the dissociation of adsorbed Cp into adsorbed cyclo[CCHCHCHCH] and an adsorbed H atom on Pt(111) was studied in rev-vdW-DF2 (remark: this method missed its lab check), where its activation energy from the adsorbed reactant equals 1.35 eV.
Within r2SCAN+rVV10, a gain peak (mostly the umbrella of CH3 bonded to two Mo and Pt) in the infrared difference spectrum (after less before, reacting groups only, field normal to the surface, 20 cm-1 line width) of the step Pt(MeCp)Me3 → Pt(MeCp)Me2* + Me* on bare Mo(110) (1.1 nm² cell) (remark: such values missed their lab check in r2SCAN+rVV10; other bonds also changed, which the equation doesn't show; the product may have lower forms) is found to have a harmonic wavenumber of 1184 cm⁻¹.
Within r2SCAN, amorphous ZrB2 with one added P atom (largest interstitial voids as initial sites, relaxed, arithmetic mean over sites) (remark: a learned potential made the glass) is found to have a Bader charge of P at its equilibrium site of -1.08 e, a Bader atomic volume of P in the relaxed resting position of 16.6 Å^3, an atomic magnetic moment of P at a local energy minimum of 0 μ_B and a distance from P to its nearest neighbor at rest of 1.99 angstrom.
Within r2SCAN on HSE06 geometries, interstitial Ta in sapphire (alumina) (charge +1, spin 1, about S6 symmetry, nucleus: O with 4 Al at 1.84 to 1.98 Å, 4.29 Å from the atom with the most spin, mean of 6 alike) (remark: in a test radical the isotropic part was over 25% off the all-electron value) is found to have an isotropic ¹⁷O HFCC of -0.90 MHz and an A_dip(¹⁷O) (A∥ = A_iso + 2A_dip) of -0.23 MHz.
Within HSE06, a gallium vacancy near the interface of Al2O3 with the As-terminated (001) surface of In0.5Ga0.5As (5.4 Å into In0.5Ga0.5As from interface 2, lower As-terminated (001) In0.5Ga0.5As against Al2O3, site bonded to 4 As) (remark: one site in one model; shallow levels aren't counted; the defect moves or rebonds away from this site; includes a wider rearrangement of the stack) is found to have a preferred charge state in the p-type limit (Fermi level at the In0.5Ga0.5As VBM) of 1 e and a stable charge state at the CBM of In0.5Ga0.5As of -1 e.
Within rev-vdW-DF2, subsurface interstitial P under the Si/Ti-terminated TiSi(210) surface (axes b < c < a, 1.0 P atoms/nm², most stable site 2.15 to 4.3 Å deep) (remark: this method missed its lab check on pure metals; metastable, as a structure with a displaced host atom lies over 1 eV lower) is found to have a reaction energy ΔE for PH3(g) → absorbed P + 3/2 H2(g) (ΔE < 0 exothermic) of 2.01 eV and an energy relative to adsorbed P of 3.11 eV.
the gas-phase dissociation CoCl(CO)3 → CoCl(CO)2 + CO was studied in CCSD(T)//ωB97X-D3(BJ) (remark: not checked against measurements; some of this molecule's thresholds have a large triples correction; a ground state's spin is unsure), where its dissociation energy at 0 K equals 1.05 eV.
a gallium vacancy near the interface of SiO2 with the two polar faces of GaN (depth 3.3 Å in GaN, interface 1 = Ga-polar (0001) GaN meeting SiO2, 4 N nearest neighbours) was studied in HSE06 (remark: one site in one model; the defect moves or rebonds away from this site; this method missed its lab check), where its Fermi contact coupling of 14N at the atom carrying the most spin, charge state +4 equals 31.8 MHz.
Within r2SCAN ΔSCF, a defect pair of substitutional Ti on the Hf site and interstitial H in ordered Hf0.5Zr0.5O2 (Pc) (polar orthorhombic phase, Hf and Zr in alternate (001) planes, charge +1, atom: Ti with 7 O at 1.97 to 2.23 Å and 1 H at 2.34 Å, part of the defect) (remark: such values missed their lab check, which had only other elements) is found to have a Ti 2p binding energy minus that of titanium substituting for hafnium in charge state 0 of 0.34 eV, a Ti 2p initial-state CLS vs. Ti_Hf (q = 0) of 0.41 eV and a final-state component of the Ti 2p CLS (vs. Ti_Hf with q = 0) of -0.07 eV.
Within harmonic transition-state theory on optB88-vdW//rev-vdW-DF2, the decomposition of surface-bound HCOOH to surface-bound CHOH and O on Ir(111) with 3.9 coadsorbed CO per nm² (supercell area of 1.03 nm²) (remark: the same calculation in rev-vdW-DF2 missed its lab check on clean surfaces' barriers) is found to have a log10 of the rate constant of the forward reaction in s⁻¹ at 200 °C of 0.9, a log10 of the rate constant of the forward reaction in s⁻¹ at 300 °C of 2.9, a log10 of the rate constant of the forward reaction in s⁻¹ at 400 °C of 4.3, a log10 of the reverse reaction rate per site in s⁻¹ at unit coverages and 300 °C of 5.8 and a log10 of the reactive uptake coefficient at 300 °C, excluding site blocking by the layer of -8.2.
CO2* dissociation to CO* + O* on the Ni/Si termination of NiSi(111), CO-precovered at 8.6 nm⁻² (supercell area of 1.16 nm²) was studied in optB88-vdW//rev-vdW-DF2 (remark: the same calculation in rev-vdW-DF2 missed its lab check on clean surfaces' barriers; the layer rearranges into a higher form than its reference, and a lower one may exist), where its activation energy from the adsorbed reactant equals 0.34 eV.
The band of the symmetric stretch of H bonded to Ge and Si (one mode per cell) at the reacting site after the step Ge2H6(g) → Ge2H5* + H* (at the two atoms of one dimer (bare Si and bare Ge)) on bare Si(001) slab with the (2×1) reconstruction (2.4 nm² surface cell) was studied in PBEsol (remark: not checked against measurements; the product may have lower forms), where its absolute IR intensity A per cell (E-field perpendicular to the surface) equals 3.1 km/mol.